adsorption structure of CH4 on bare, non-hydroxylated α-MoO3(010), coverage 0.77 per nm², intact by r2SCAN+rVV10 => shortest nonbonded distance from adsorbate H to surface Mo 3.56 Å, largest change in C-H bond length on adsorption 0.002 Å